Computed values

- wurtzite GaAs [P63mc]: DFT (r2SCAN) ω_max 287 1/cm, highest LO phonon frequency at Γ 287 1/cm, phonon band center 181 1/cm, T_D derived from the average phonon frequency 348 K, width of the widest forbidden frequency range between phonon bands 0 1/cm, zero-point energy 33.7 meV/atom [experiment: GaAs (cubic, F-43m): Debye temperature = 344 K; GaAs (zinc blende, F-43m): zone-centre LO phonon = 297 cm⁻¹ (infrared lattice spectra)]
- RuNb₂B₂ [P4/mnc]: DFT (r2SCAN) ω_max 620 1/cm, phonon band center 329 1/cm, T_D derived from the average phonon frequency 631 K, width of the widest forbidden frequency range between phonon bands 161 1/cm, zero-point energy 61.2 meV/atom, c_v at 298 K 0.321 J g⁻¹ K⁻¹
- indium nitride (InN) [F4̄3m]: DFT (r2SCAN) (remark: may be too low, without LO-TO splitting) ω_max 600 1/cm
- CuAlTe2 [Pm]: r²SCAN+rVV10 ω_max 356 1/cm, highest LO phonon frequency at Γ 356 1/cm, phonon band center 142 1/cm, T_D derived from the average phonon frequency 273 K, width of the widest forbidden frequency range between phonon bands 98 1/cm, zero-point energy 26.4 meV/atom [experiment: CuAlTe2 (chalcopyrite, I-42d): Debye temperature = 303 K]
- Cs₄PaO₁₁C₃ [C2/c]: DFT (r2SCAN) (remark: may be too low, without LO-TO splitting) ω_max 1519 1/cm
- copper diselenite (CuSe₂O₅) [C2/c]: r²SCAN+rVV10 ω_max 885 1/cm, highest LO phonon frequency at Γ 876 1/cm, phonon band center 358 1/cm, T_D derived from the average phonon frequency 687 K, width of the widest forbidden frequency range between phonon bands 142 1/cm, zero-point energy 66.6 meV/atom
- MnMg₂N₂ [C2/m]: DFT (r2SCAN) ω_max 702 1/cm, phonon band center 369 1/cm, T_D derived from the average phonon frequency 707 K, width of the widest forbidden frequency range between phonon bands 12 1/cm, zero-point energy 68.6 meV/atom, c_v at 298 K 0.719 J g⁻¹ K⁻¹
- Sc3AlO6 [R-3]: DFT (r2SCAN) ω_max 762 1/cm, highest LO phonon frequency at Γ 762 1/cm, phonon band center 407 1/cm, T_D derived from the average phonon frequency 781 K, width of the widest forbidden frequency range between phonon bands 0 1/cm, zero-point energy 75.7 meV/atom
- BeSeO₃·H₂O [P2₁2₁2₁]: DFT (r2SCAN) ω_max 3409 1/cm, highest LO phonon frequency at Γ 3409 1/cm, phonon band center 763 1/cm, T_D derived from the average phonon frequency 1463 K, width of the widest forbidden frequency range between phonon bands 1436 1/cm, zero-point energy 141.8 meV/atom
- Co₂Sc₃Si₃ [Cmcm]: DFT (r2SCAN) ω_max 414 1/cm, phonon band center 245 1/cm, T_D derived from the average phonon frequency 471 K, width of the widest forbidden frequency range between phonon bands 29 1/cm, zero-point energy 45.6 meV/atom, c_v at 298 K 0.522 J g⁻¹ K⁻¹
- YAsS₃ [Ama2]: r²SCAN+rVV10 ω_max 375 1/cm, highest LO phonon frequency at Γ 374 1/cm, phonon band center 196 1/cm, T_D derived from the average phonon frequency 375 K, width of the widest forbidden frequency range between phonon bands 15 1/cm, zero-point energy 36.4 meV/atom
- ZnCuYAs₂ [P3m1]: DFT (r2SCAN) ω_max 247 1/cm, highest LO phonon frequency at Γ 238 1/cm, phonon band center 144 1/cm, T_D derived from the average phonon frequency 277 K, width of the widest forbidden frequency range between phonon bands 0 1/cm, zero-point energy 26.8 meV/atom